Computed values

[r2SCAN+U] nickel gallium oxide (NiGaO3) (R3, no. 146): formation energy = -1.54 eV/atom
[r2SCAN meta-GGA] MnCoIr2 intermetallic (C2/m, no. 12): volume = 13.3 Å³/atom
[r2SCAN+U] zinc iron oxide (ZnFeO2) (P-4m2, no. 115): shear modulus = 27 GPa, Young's modulus = 76 GPa
[PBEsol+DMFT at 600 K with a fixed double counting, paramagnetic] CoNi3Pt2 intermetallic (P4/mmm, no. 123), double counting: fixed, kelvin: 600: paramagnet's gap by DMFT = 0.0 eV, mass enhancement by DMFT = 2.80, electronic heat capacity coefficient γ by DMFT, per formula unit = 91.7 mJ/(mol K²), paramagnet's largest lasting local moment along one axis by DMFT = 1.50 μB, largest instantaneous local moment along one axis by DMFT = 1.84 μB